Computed values

At the r²SCAN level, decohesion at a (101̄0) layer of cadmium atoms substituting for aluminum in AlN (aluminum nitride) [P6₃mc] (wurtzite structure, 1.62 Cd per nm² or 1 per 4 primitive cells of the plane, neutral cell, cut between atomic planes 1.79 Å apart, with Al and N outermost on both sides, with Cd on the relaxed surface after cleaving) (remark: may depend on the slab's thickness; may be a surface state) shows an ionization potential (IP) of the highest occupied state for the Cd-decorated surface of 5.25 eV.
At the r²SCAN level, a (100)-oriented surface of SnO₂ (tin dioxide) [P4₂/mnm] (rutile-type structure, 19.0 Å slab, relaxed in the 1×1 cell, cut between atomic planes 0.53 Å apart, with O outermost on both sides) (remark: may be a surface state) shows an ionisation potential (vacuum level minus highest occupied level) of 8.40 eV.